1. C₁₂H₁₂Cl₄N₂Pt in P1̄, no. 2: r2SCAN+rVV10 CBM effective mass 2.40 m_e